Calculated properties

Within LAK, MnCrSTe [P3m1, trigonal] (remark: doubtful: it includes the strain energy of another functional's geometry) is found to have an E$_{form}$ of -0.39 eV/atom.